Calculated properties

At the PBEsol on HSE06 geometries level, V_{In}-V_{O} in bixbyite indium sesquioxide (Ia-3) (charge 0, spin 1/2, on the In site with 6 O at a mean 2.19 Å, about C1 symmetry, nucleus: In with 6 O at 2.09 to 2.22 Å, 2.17 Å from the atom with the most spin) (remark: this charge is never the stable one) shows a quadrupole coupling eQVzz/h of ¹¹⁵In of -137 MHz and a net spin on the atom (in its Voronoi cell) of -0.007 electrons.

At the r2SCAN on HSE06 geometries level, interstitial N in InGaZnO4 (P2/m) (Ga and Zn ordered in rows, charge +1, spin 1, about Cs symmetry, nucleus: In with 6 O at 2.10 to 2.31 Å, 2.95 Å from the atom with the most spin) (remark: this charge is never the stable one) shows a quadrupole coupling eQVzz/h of ¹¹⁵In of 196 MHz and a net spin on the atom (in its Voronoi cell) of 0.008 electrons.